| Compound | Symmetry | System | Functional | Remark | Formation energy E_f [eV] |
|---|---|---|---|---|---|
| Cs2S | Pnma | neutral Cs vacancy (4-fold site), 48-atom cell, Cs-rich | r2SCAN meta-GGA | - | 2.62 |
| Sr2Au3AgGa4 | P-4m2, no. 115 | neutral Au vacancy (5-fold site), 30-atom cell, from the pure elements | vdW-DF-C09 | doubtful: it includes the strain energy of another functional's geometry | 1.54 |
| ordered In0.5Ga0.5BAs2 | P1, no. 1 | neutral Ga-on-In antisite, 32-atom cell, from the pure elements | optB88-vdW | doubtful: it includes the strain energy of another functional's geometry | -0.78 |
| V4SbSe8 | I-4m2, no. 119 | neutral vanadium-on-Se antisite (7-fold site), 26-atom cell, from the pure elements | DFT (PBEsol) | doubtful: a label or description may not fit the structure that was computed | 1.67 |
| ordered Sn0.4375Si0.0625Ge0.5 | P1, no. 1 | neutral Si-on-Ge antisite (site 1 of 8), 32-atom cell, from the pure elements | r2SCAN meta-GGA | - | 0.22 |
| Au3Ag2In | P-6m2 | neutral In-on-Ag antisite, 24-atom cell, from the pure elements | HSE06 hybrid DFT | doubtful: it includes the strain energy of another functional's geometry | -0.16 |
| In4Ga2PAs5 | C2, no. 5 | neutral P-on-In antisite (next to 3 As and 1 P), 36-atom cell, from the pure elements | HSE06 hybrid DFT | doubtful: it includes the strain energy of another functional's geometry | 2.70 |
| Ba2Pd3AgSb4 | P-4m2 | neutral Ag interstitial, 30-atom cell, from the pure elements | r2SCAN meta-GGA | - | 1.44 |